{"compound": "bare Co(0001)", "system": "surface Co atom (bonded to 9 Co, and to C of the adsorbate; 0.1 Å above the adsorbate-free surface's top heavy atom) beside intact adsorbed W(CO)6, coverage 1.19 per nm²", "method": "RPBE ΔSCF on r²SCAN+rVV10 geometries", "remark": "its lab check passed, but had no case like this; its calibration, in a metal, may not carry over; at best metastable, as a reacted form is lower; about the mean of a spin-split line", "core-level Co 2p3/2 binding energy (from the Fermi level, calibrated to one measured line) [eV]": 778.39}